Simulation summary

We ran LC-ωPBE-D3(BJ)/SMD//B3LYP-D4 on the aqueous cleavage of the In-O bond of In(OH)2(H2O)-OZn(OH)(H2O)2 (a cluster model of an oxide of In, Ga, Zn or Sn, such as IGZO or ITO) by water (hydrolysis pathway, in pure water, 3 extra water molecules treated explicitly) (remark: this method missed its lab check; includes the metal's uptake of water; the metal may hold too few waters; forms with a further bridge, which can be much lower, were left out) and found that its relative Gibbs free energy of the In–O cleavage TS at 25 °C (separated reactants = 0) is 28.0 kJ mol⁻¹ and its Gibbs free energy of the product complex relative to the separated reactants at 25 °C is 3.5 kJ mol⁻¹.
When the aqueous cleavage of the Ta-O bond of TaO(OH)2-OTaO(OH)2 (a cluster model of Ta2O5) by acid hydrolysis with H3O⁺ (6 further explicit waters, etchant at 1 mol/L, hydrolysis) is calculated with ωB97M-V/SMD//B3LYP-D4 (remark: this method missed its lab check; includes the metal's uptake of water; the metal may hold too few waters; forms with a further bridge, which can be much lower, were left out), the relative Gibbs free energy of the Ta–O cleavage TS at 25 °C (separated reactants = 0) is -58.3 kJ mol⁻¹ and the Gibbs free energy of the product complex relative to the separated reactants at 25 °C is -91.9 kJ mol⁻¹.
When neutral Y–O bond hydrolysis in Y(OH)F(H2O)–OY(OH)2(H2O) (Y2O3 cluster model) in water (hydrolysis pathway, in pure water, 3 extra water molecules treated explicitly) is calculated with PBE0-D3(BJ)/SMD//B3LYP-D4 (remark: this method missed its lab check; includes the metal's uptake of water; the metal may hold too few waters; forms with a further bridge, which can be much lower, were left out), the relative Gibbs free energy of the Y–O cleavage TS at 25 °C (separated reactants = 0) is -28.3 kJ mol⁻¹ and the Gibbs free energy of the product complex relative to the separated reactants at 25 °C is -43.2 kJ mol⁻¹.
We ran PBE0-D3(BJ)/SMD//B3LYP-D4 on the Ge-Ge bond of the germanium cluster model GeH2(GeH3)-GeH3 undergoing oxidation by H2O2 plus HF in aqueous solution (microsolvated by 3 additional waters, 1 M etchant with its components preassociated, oxidation in a single step) (remark: this method missed its lab check) and found that its Gibbs energy of the transition state relative to the separated reactants (2 Ge-O bonds form, Ge-Ge breaks, O-O breaks and 2 H transfers, 25 °C) is 142.0 kJ mol⁻¹.
We ran ωB97M-V/SMD//B3LYP-D4 on oxidation of the Si-H bond of SiH2(GeH3)-H (SiGe cluster model) by H2O2(aq) with HCl(aq) (microsolvated by 3 additional waters, 1 M etchant with its components preassociated, oxidation in a single step) (remark: this method missed its lab check; probably too high, as this functional overestimates saddles with a long O-O bond) and found that its Gibbs energy of the transition state relative to the separated reactants (Si-O forms, H-O forms, Si-H breaks, O-O breaks and H transfer, 25 °C) is 143.4 kJ mol⁻¹.
When the aqueous cleavage of the Sn-O bond of Sn(CH3)2(OH)-OSn(OH)2CH3 (a cluster model of a tin-oxo resist) by water (hydrolysis pathway, in pure water, 3 extra water molecules treated explicitly) is calculated with LC-ωPBE-D3(BJ)/SMD//B3LYP-D4 (remark: this method missed its lab check; no saddle was found, so a constrained structure stands in for it; includes the metal's uptake of water; the metal may hold too few waters; forms with a further bridge, which can be much lower, were left out), the relative Gibbs free energy of the Sn–O cleavage TS at 25 °C (separated reactants = 0) is 21.9 kJ mol⁻¹.
When the aqueous-phase Ge-H oxidation of GeH3-H by H2O2 with HCl (microsolvated by 3 additional waters, 1 M etchant with its components preassociated, oxidation in a single step) is calculated with ωB97M-V/C-PCM//B3LYP-D4 (remark: this method missed its lab check; probably too high, as this functional overestimates saddles with a long O-O bond), the free energy of activation (ΔG‡) measured from the separate reactants for rupture of the Ge-H and O-O bonds to give new Ge-O and H-O bonds at 25 °C is 135.0 kJ mol⁻¹.
When the oxidative attack of H2O2 on the Ge–Ge bond of the SiGe model cluster Ge(SiH3)2(OH)-GeH3 in aqueous solution (one-step oxidation, [etchant] = 1 M, 3 extra explicit H2O) is calculated with r2SCAN-D4/SMD//B3LYP-D4 (remark: this method missed its lab check), the Gibbs energy of the transition state relative to the separated reactants (2 Ge-O bonds form, Ge-Ge breaks and O-O breaks, 25 °C) is 112.9 kJ mol⁻¹.
We ran PBE0-D3(BJ)/SMD//B3LYP-D4 on neutral Zr–O bond hydrolysis in Zr(OH)3–OZr(OH)3 (ZrO2 cluster model) in water (hydrolysis pathway, in pure water, 2 extra water molecules treated explicitly) (remark: this method missed its lab check; in ωB97M-V/SMD it lies below a neighboring minimum, so is no barrier from that side; includes the metal's uptake of water; the metal may hold too few waters; forms with a further bridge, which can be much lower, were left out) and found that its relative Gibbs free energy of the Zr–O cleavage TS at 25 °C (separated reactants = 0) is -1.0 kJ mol⁻¹.
We ran ωB97M-V/SMD//B3LYP-D4 on the aqueous cleavage of the Si-Cl bond of Si(SiH3)3-Cl (a cluster model of silicon after a halogen's etch) by acid hydrolysis with H3O⁺ (1 further explicit water, etchant at 1 mol/L, direct path with no adduct) (remark: this method missed its lab check; no saddle was found, so a constrained structure stands in for it; with so few waters the separated reactants lie too high, so the etchant seems too reactive) and found that its Gibbs energy at 25 °C of the activated complex (forming Si···O, breaking Si···Cl) minus that of the isolated reactants is 116.0 kJ mol⁻¹.
When the aqueous-phase peroxyacetic acid oxidation of the Si-H bond in a Si(GeH3)(SiH3)2-H cluster representing SiGe (one-step oxidation, [etchant] = 1 M, 3 extra explicit H2O) is calculated with r2SCAN-D4/SMD//B3LYP-D4 (remark: this method missed its lab check), the Gibbs energy of the transition state relative to the separated reactants (Si-O forms, H-O forms, Si-H breaks, O-O breaks and H transfer, 25 °C) is 95.3 kJ mol⁻¹.
When the aqueous cleavage of the Sc-O bond of Sc(OH)F(H2O)-OSc(OH)2(H2O) (a cluster model of Sc2O3) by OH⁻ (3 further explicit waters, etchant at 1 mol/L, hydrolysis) is calculated with ωB97M-V/SMD//B3LYP-D4 (remark: this method missed its lab check; includes the metal's uptake of water; the metal may hold too few waters; forms with a further bridge, which can be much lower, were left out), the relative Gibbs free energy of the Sc–O cleavage TS at 25 °C (separated reactants = 0) is -64.2 kJ mol⁻¹ and the Gibbs free energy of the product complex relative to the separated reactants at 25 °C is -77.7 kJ mol⁻¹.